Calculated properties

r²SCAN on r²SCAN+rVV10 geometries run on m-ZrO₂ (100) slab in vacuum (P21/c, 12 cation layers), nothing adsorbed on either face (remark: not checked against measurements) finished: E_surf (mean of both faces) = 1.73 J/m2, total energy relative to the bulk m-phase (P21/c) = 249.1 meV per cation, magnitude of the vacuum-level offset between the two faces = 0.02 eV
r²SCAN+rVV10 run on Mo(CO)₅* on a-Ta₂O₅ (4.7 OH/nm², formed via Mo(CO)₆ → Mo(CO)₅* + CO), reaction Mo(CO)5* + H2 → Mo(CO)4(H2)* + CO, slab cell with a surface area of 1.27 nm² (remark: not checked against measurements; one patch of a glass that a learned potential made; the reference surface relaxed to a lower form; the slab has a lower form) finished: energy change of reaction from isolated reactants to adsorbed products = 0.66 eV, ΔEr for non-interacting reactants going to non-interacting products = 0.89 eV, by-product desorption energy = 0.23 eV
RPBE at r²SCAN's lattice run on silicon, oxygen interstitial adjacent to the fluorine interstitial (Oᵢ–Fᵢ), charge +1, C1 but nearly Cs symmetry, local vibrational mode: the 3rd highest of 3, mainly a stretch of Si-F finished: harmonic mode frequency ω (64-site supercell, Brillouin zone sampled at one point) = 551 cm-1
HSE06 on r²SCAN geometries run on amorphous In-Ga-Zn-O (In:Ga:Zn = 1:3:2), O atom (bonded to 2 Ga and 1 Zn; 2.59 Å from the defect) at an O vacancy holding one H (charge +1; as H on metal; the missing O was bonded to 3 Ga; nearest metals Ga at 1.7 Å, Ga at 2.0 Å, Ga at 2.2 Å, Ga at 3.5 Å and Ga at 3.5 Å) (remark: such values missed their lab check; a learned potential made the glass) finished: nuclear quadrupole coupling constant C_Q of ¹⁷O = 6.14 MHz
DFT-r2SCAN run on SiC in F-43m, in shear on (111) along [1-10], other stresses relaxed finished: shear force per unit deformed area at 21% shear strain = 28.5 GPa, shear force per unit deformed area at 24.5% shear strain = 31.3 GPa, shear force per unit deformed area at 28% shear strain = 33.4 GPa, shear force per unit deformed area at 31.5% shear strain = 35.1 GPa, shear force per unit deformed area at 35% shear strain = 35.7 GPa, shear force per unit deformed area at 38.5% shear strain = 35.3 GPa
CCSD(T)//ωB97X-D3(BJ) run on the gas-phase dissociative electron attachment e⁻ + P(OH)3 → P(OH)2 + OH⁻ (remark: not checked against measurements) finished: thermodynamic threshold (T = 0 K) = 2.74 eV
RPBE run on interstitial O atom at the coincidence interface formed by the Al₃Sc(111) and Ru(0001) surfaces, interfacial solute density of one atom per 0.87 nm², 3:13 surface cells in coincidence at 16.1°, ruthenium layer strained by 2.7% and 2.7% (remark: the same calculation in r2SCAN missed its lab check; an idealized interface, with no sites tried inside the Ru; the conductor would break within itself first) finished: free-surface minus interface segregation energy per solute atom (Rice-Wang, negative = embrittling), with the solute on the Ru fracture surface = 0.28 eV
optB88-vdW//r²SCAN+rVV10 run on amorphous HfO2 with 6.7 OH per nm², full inhibitor layer of imidazole (bound by imidazole + OH* → C3H3N2* + H2O), 1.19 nm² cell, 3.3 molecules per nm² (remark: r2SCAN+rVV10 missed its lab check on layers' densities and losses; one patch of a glass that a learned potential made; the full layer is unfavourable at 200 °C and 100 Pa) finished: layer-averaged reaction energy per molecule = 0.21 eV, ΔEr of re-attaching the weakest-held molecule = 0.42 eV